DFT results

1. gas-phase proton-transfer reaction WO2Cl2 + HI → WO2ClI + HCl: ωB97M-V//ωB97X-D3(BJ) Eckart tunneling factor at the highest transition state (100 °C) 1.3, Eckart tunneling factor at the highest transition state (200 °C) 1.2, Eckart tunneling factor at the highest transition state (300 °C) 1.1, Eckart tunneling factor at the highest transition state (400 °C) 1.1
2. isolated system of one neutral calcium atom and one neutral nickel atom, lowest-energy state found, with respect to the isolated atoms: scalar-relativistic r2SCAN (remark: not checked against measurements) interaction energy (0.5 Å apart) 1047.2 eV, interaction energy (0.6 Å apart) 544.9 eV, interaction energy (0.7 Å apart) 294.1 eV, interaction energy (0.8 Å apart) 168.1 eV, interaction energy (0.9 Å apart) 100.5 eV, interaction energy (1 Å apart) 61.07 eV
3. the reactant complex of the gas-phase ligand exchange RhCl(CO)2 + BH3 → RhH(CO)2 + BH2Cl, singlet: ωB97M-V//ωB97X-D3(BJ) (remark: not checked against measurements) enthalpy at 298 K relative to the separated reactants -99.9 kJ/mol
4. a-In–Ga–Zn–O with cation ratio In:Ga:Zn = 2:2:1, O atom (bonded to 1 In and 2 Ga at 1.84 to 2.12 Å) (the higher in coupling of 2 such), quenched sample no. 4, free of defects: HSE06 on r2SCAN geometries (remark: such values missed their lab check; a learned potential made the glass) quadrupole coupling C_Q of ¹⁷O 6.29 MHz
5. gas-phase dissociative electron attachment e⁻ + SiCl3(OiPr) → SiCl2(OiPr)⁻ + Cl: ωB97M-V//ωB97X-D3(BJ) (remark: not checked against measurements) thermochemical threshold energy at 0 K 2.20 eV
6. hydroxylated monoclinic-phase HfO2 (-111), OH site density 2.3 per nm² terminal plus 2.3 per nm² bridging, reaction O-H* + (O)2Hf(NEtMe)2* → (O)3Hf(NEtMe)* + HNEtMe (later ligand exchange; following O-H* + Hf(NEtMe)4 → O-Hf(NEtMe)3* + HNEtMe and then O-H* + O-Hf(NEtMe)3* → (O)2Hf(NEtMe)2* + HNEtMe; the grafted Hf is bonded to three O of the surface), 1.31 nm² supercell: HSE06-D3(BJ)//r2SCAN+rVV10 (remark: not checked against measurements) reaction energy (to the separated products) 2.59 eV, reaction energy (to the separated products, at the best site found) 1.74 eV, reaction energy (to the adsorbed products, before desorption) 0.76 eV, desorption energy of the gaseous product 1.84 eV
7. non-crystalline silicon oxycarbide containing 9 atom % C but no H (simulation cell Si42C10O64), reaction Si-O + H2O → Si-OH + H-O of one molecule with one Si-O bond, at one 1.68 Å bond picked for a low transition state and for a low product, with the attacked Si bonded to 3 O and 1 C, and the leaving O to 2 Si at an angle of 125° to the bond, at the transition state: r2SCAN+rVV10 (remark: the glass is a bond-switching model) imaginary wavenumber with the rest of the glass held still 465 cm-1, distance from the attacked Si to the leaving O 2.08 Å, distance from the attacked Si to the molecule's O 1.78 Å, distance from the molecule's O to the transferred H 1.09 Å, distance from the leaving O to the transferred H 1.35 Å
8. the gas-phase dissociative electron attachment e⁻ + TeOBr → TeBr + O⁻: ωB97M-V//ωB97X-D3(BJ) (remark: not checked against measurements) thermochemical threshold energy at 0 K 1.91 eV
9. wurtzite GaN with Mg on 8.33% of the cation sites and Hf on 8.33% of the cation sites, (0001) film at 0% biaxial strain, one quasi-random Ga40Mg4Hf4N48 cell: HSE06 on r2SCAN+rVV10 geometries (remark: this method missed its lab check) computed band gap (counting any defect levels) 3.1 eV
10. zero-bias MIM junction of FE Hf0.5Zr0.5O2(001) (Pca2_1) with Rh(110) on both sides, 8 cation planes thick, ordered alloy, fcc Rh strained to fit the film, abrupt single-domain model, polarization counted from cubic fluorite, polarized from bottom to top, with one O moved from the film's outermost layer into the electrode at the bottom interface, one per 79 Å², neutral cell, planes counted from the interface that the polarization points away from: r2SCAN+rVV10 (remark: not checked against measurements; the moved atom left the layer that it was put in) density of states at the Fermi level in cation plane 7 0.0055 per eV per cation, density of states at the Fermi level in cation plane 8 0.094 per eV per cation
11. freestanding rutile-type GeO2 (P42/mnm) nanosheet with (110) faces and a thickness of 3 cation layers, uncovered surfaces: r2SCAN+rVV10 (remark: not checked against measurements) surface stress along the cell's 2.88 Å edge (positive if tensile) 4.01 N/m, surface stress perpendicular to the cell's 2.88 Å edge (positive if tensile) -2.39 N/m, magnitude of the shear surface stress along the cell's 2.88 Å edge 0.00 N/m
12. H diffusion into the Rh(111) surface, the most weakly bound atom of an adsorbed layer of 10.6 H atoms/nm² (6 per cell), with the others left on the surface, from its most stable site on the surface to that up to 2.15 Å deep, no tunneling: BEEF-vdW + harmonic transition-state theory on rescaled rev-vdW-DF2 geometries and vibrations (remark: not checked against measurements) log10 of the rate constant in s⁻¹ (200 °C) 4.6, log10 of the rate constant in s⁻¹ (300 °C) 6.1, log10 of the rate constant in s⁻¹ (400 °C) 7.1
13. P solute at the Σ13 (431)/[-111] symmetrical tilt grain boundary of bcc Mo, on the most open Mo site of the GB, 1 solute/1.01 nm²: r2SCAN meta-GGA (remark: this method missed its lab check) segregation energy from a substitutional site in bulk Mo (negative if bound) -0.33 eV
14. polar o-Hf0.5Zr0.5O2 with 6.25% of the cations replaced by Ge, ε = -1% (biaxial), (001) film, Hf15Zr15Ge2O64 SQS supercell, uniform P reversal, spacer and polar layers trading places: DFT-LDA (remark: not checked against measurements) switching barrier 33.5 meV per formula unit, energy of the reversed state relative to the start, with the dopants left in place 0.3 meV per formula unit, spontaneous polarization (half the charge switched along c) 51.8 μC/cm²
15. SrPtIn (Pnma, orthorhombic), at the r2SCAN equilibrium geometry, lattice constants ordered b < a < c: LAK + Boltzmann transport with a constant relaxation time (remark: the same calculation in r2SCAN missed its lab check on Hall coefficients for a constant mean free path; so anisotropic that a polycrystal's value can lie far from the mean) ordinary weak-field Hall coefficient at 295 K (negative if electron-like) (field along a) 5.82 ×10⁻¹⁰ m³/C, ordinary weak-field Hall coefficient at 295 K (negative if electron-like) (field along b) -0.578 ×10⁻¹⁰ m³/C, ordinary weak-field Hall coefficient at 295 K (negative if electron-like) (field along c) 2.92 ×10⁻¹⁰ m³/C, ordinary weak-field Hall coefficient at 295 K (negative if electron-like) (averaged over directions) 2.72 ×10⁻¹⁰ m³/C
16. reaction Ru(EtCp)(dmpd)* → Ru(EtCp)* + dmpd* on Ru(0001), dmpd: 2,4-dimethylpentadienyl: rev-vdW-DF2 (remark: this method puts whole depositions too far uphill; an adsorbed state has a lower form, perhaps behind a barrier) reaction energy (each species adsorbed separately) -2.82 eV
17. organosilicate glass (SiCOH) with CH3/Si = 2/3 (Si27C18O45H54 model), reaction Si-CH3 + HBr → Si-Br + CH4 of one molecule with one Si-CH3 bond, one bond chosen as representative, 1.85 Å long, coordination 3 O + 1 C at the attacked Si and 3 H + 1 Si at the leaving C, angles to the bond at that C 108°, 112°, 113°: r2SCAN+rVV10 (remark: the glass is a bond-switching model) computed gap of the cell at Γ (before the molecule comes) 6.13 eV, computed gap of the cell at Γ (with the molecule beside it, before it reacts) 5.98 eV, computed gap of the cell at Γ (in the product) 5.97 eV
18. interstitial O in amorphous In-Ga oxide (In:Ga = 1:2), at a site where it rests at charge 0 as a peroxide ion, with O bonded to Ga at 1.95 Å, In at 2.20 Å, and O bonded to Ga at 2.02 Å, In at 2.17 Å: r2SCAN meta-GGA (remark: a learned potential made the glass; not checked against measurements, and a related check on crystals missed; one site in one model) transition level above valence band (0/-2) 0.98 eV
19. a-In–Ga–Zn–O with cation ratio In:Ga:Zn = 1:1:2, Zn atom (bonded to 4 O at 1.88 to 2.00 Å), quenched sample no. 3, free of defects: LAK on r2SCAN geometries (remark: such values missed their lab check; a learned potential made the glass) quadrupole coupling C_Q of ⁶⁷Zn -20.8 MHz
20. rutile SnO2 (P42/mnm), Mg on Sn's site, charge 0, spin 1, about C2v symmetry: PBEsol on HSE06 geometries (remark: not a gapped ground state in this method) net spin on all the Mg atoms -0.01 electrons, net spin on all the O atoms 2.05 electrons, net spin on all the Sn atoms -0.05 electrons
21. the gas-phase reaction Al(N(CH3)2)Cl2 → Al(N(CH3)2)Cl + Cl: a collision-limit estimate on ωB97M-V//PBE0-D3(BJ) with Lindemann falloff (remark: not checked against measurements) log10 of an upper bound on the rate constant in s⁻¹ (300 °C, in 100 Pa of N2) -28.8
22. oxidative attack of H2O2 on the Si–Si bond of SiH2(OH)–Si(OH)3 (a cluster representing silicon) in water, stepwise oxidation mechanism, 3 additional explicit waters, etchant concentration 1 mol/L: DLPNO-CCSD(T)/CBS//B3LYP-D4 plus ωB97M-V/SMD solvation (remark: this method missed its lab check) Gibbs energy of the reactant complex relative to the separated reactants (25 °C) 19.4 kJ/mol, Gibbs energy of the intermediate relative to the separated reactants (adduct, 25 °C) 91.6 kJ/mol, Gibbs energy of the second transition state relative to the separated reactants (Si-O forms, Si-Si breaks, O-O breaks and H transfer, 25 °C) 94.0 kJ/mol, Gibbs energy of the product complex relative to the separated reactants (25 °C) -581.8 kJ/mol
23. Sc-doped polar orthorhombic ZrO2 (Pca2₁) with Sc on 6.25% of cation sites and charge-compensating vacancies on 1.56% of O sites, lattice-matched to the polar phase's (001) plane under +1% biaxial strain, own minimum-energy orientation, cation disorder from a single Zr30Sc2O63 SQS: r2SCAN+rVV10 (remark: not checked against measurements) shortest edge of the pseudocubic cell 5.036 Å, middle edge of the pseudocubic cell 5.111 Å, longest edge of the pseudocubic cell 5.313 Å
24. HF-mediated Ge–Te bond scission in the GeTe model cluster GeH2(OH)-TeGeH3 in water, 3 additional explicit water molecules, 1 M etchant, associative pathway, not the lowest path found: PBE0-D3(BJ)/SMD//B3LYP-D4 (remark: this method missed its lab check) Gibbs energy barrier at 25 °C (largest rise from the reactants or any minimum reached first) 65.7 kJ/mol